First-principles data

formula	system	functional	remark	infrared intensity I⊥ (per cell, field perpendicular to the surface plane) [km/mol]
α-cristobalite SiO2(101) slab bearing 4.9 single silanols (≡Si-OH) per square nanometer of surface	band of the antisymmetric C-H stretch of CH3 bonded to C (4 modes per cell) at the reacting site after the step O-HfCl3* + iPrOH → O-HfCl2(OiPr)* + HCl (earlier: HfCl4 binds at O-H and loses Cl as HCl), in-plane cell area of 1.6 nm²	rev-vdW-DF2	not checked against measurements; the product may have lower forms	25